DFT results

Within r2SCAN+U, Rb11Ni4Te3O19 [P1] is found to have a volume per atom of 16.5 Å³ per atom.